Calculated properties

- carbon at the Σ5 (310)[001] symmetric tilt grain boundary in bcc niobium, solute coverage of one atom per 0.86 nm²: DFT-PBEsol (remark: the same calculation in r2SCAN missed its lab check; the two sides sheared, so it depends on the coverage) E_seg at the most stable segregation site, relative to an interstitial site in bulk Nb (negative if bound) -1.33 eV